DFT results

| formula | case | method | remark | result |
|---|---|---|---|---|
| amorphous oxide with a metal composition of In:Ga:Zn = 10:1:1 | O atom (neighbours Ga at 1.86 Å (which has 4 O), In at 2.03 Å (5 O), In at 2.10 Å (6 O)), sample 7, generated by quenching, no defect introduced, smeared by 1 eV, energy axis anchored to the peak position measured for ZnO | r2SCAN with half a core hole | not checked against measurements; a learned potential made the glass | cross section at the 1st of 2 maxima in the O K-edge NEXAFS spectrum 0.79 Mb; O K-edge XAS peak cross-section (peak 2 of 2) 1.38 Mb |
| gallium nitride | Feᵢ defect, defect conc. 1E20/cm3, q = +3, 5 unpaired e⁻, directional avg., excl. free-carrier scattering | HSE06 (partly with r2SCAN force constants) + T-matrix and Boltzmann transport | the same calculation in r2SCAN missed its lab check on dopants that give free carriers; the defect's scattering is probably a little low; leaves out scattering by the defect's spin or reorientation | relative reduction in κ_ph (300 K) 60 %; defect contribution to the thermal resistivity at 300 K 6.2 m K/kW |
| polar orthorhombic (Pca21) ZrO2 with Mg on 3.12% of the cation sites and W on 3.12% of the cation sites | stress-free, one quasi-random Zr30MgWO64 cell, uniform polarization reversal with oxygen crossing the cation planes, through Pbcm | HSE06 on r2SCAN+rVV10 geometries | not checked against measurements | energy barrier to polarisation reversal, ΔE_b 161.3 meV per formula unit |
| initially bare anatase TiO2(001), after adsorbing 7.0 HF per nm² | removal of one surface atom as H2O(g), 1.28 nm² cell | HSE06//r2SCAN+rVV10 | not checked against measurements; a rebuilt layer, which a real surface needn't reach; an upper bound; the starting surface has a lower form | E_removal (easiest site found, any ligands from the surface) 0.88 eV |
| reaction Al(N(CH3)2)2(Me-amd)* → Al(N(CH3)2)2* + Me-amd* on Al/Cu-terminated θ-CuAl2(101) | Me-amd: N,N'-dimethylacetamidinate | optB88-vdW//rev-vdW-DF2 | the same calculation in rev-vdW-DF2 missed its lab check; the surface itself rearranges | activation barrier relative to the adsorbed reactant 0.62 eV; energy of the activated complex relative to the reactant in the gas phase -1.75 eV |
| aqueous cleavage of the Ge-O bond of Ge(GeH3)(OH)2-OGeH3 (a cluster model of germanium's native oxide) by acid hydrolysis with H3O⁺ | 3 added explicit waters, c(etchant) = 1 mol/L, along the associative path | PBE0-D3(BJ)/SMD//B3LYP-D4 | this method missed its lab check; probably too high, as the hydronium must stay beside the bond | Gibbs free energy of association of the separated reactants into the reactant complex at 25 °C 8.9 kJ mol⁻¹; G_rel of the Ge–O bond-forming, H-transfer transition state TS1 (25 °C, zero at separated reactants) 39.6 kJ mol⁻¹; Gibbs free energy change for forming the intermediate adduct from the separated reactants at 25 °C 43.6 kJ mol⁻¹; ΔG‡ of the second TS (Ge–O scission with H transfer, 25 °C) measured from the separated reactants 40.5 kJ mol⁻¹; product-complex free energy at 25 °C, referenced to the free reactants 25.9 kJ mol⁻¹ |
| fluorite calcium fluoride | Hᵢ-Hᵢ pair, charge 0, D3d symmetry, atom: the other of the defect's two H, with 1 H and 3 Ca as neighbours | r²SCAN | - | on-site force constant along the stiffest axis (all other atoms fixed) 39.0 eV/Å²; intermediate principal value of the onsite force-constant tensor Φ_ii (all other atoms clamped) 1.27 eV/Å²; self-force constant along the softest principal axis with the rest of the lattice frozen 1.20 eV/Å²; E_ZP(H) − E_ZP(D) in the harmonic approximation 64 meV |
| amorphous In-Ga-Zn oxide (In:Ga:Zn = 3:2:1) | O atom (bonded to 3 In and 1 Ga; 3.71 Å from the defect) at an O vacancy holding one H (charge -1; as H on metal; the missing O was bonded to 1 In, 2 Ga and 1 Zn; nearest metals Ga at 1.8 Å, In at 1.9 Å, Ga at 2.3 Å, Zn at 2.3 Å and Ga at 3.5 Å) | LAK on r2SCAN geometries | such values missed their lab check; a learned potential made the glass; metals trap two of the electrons, and in HSE06 such forms are almost never as stable as charge +1; the sign means little, as η is near 1 | ¹⁷O quadrupolar coupling constant C_Q 1.42 MHz |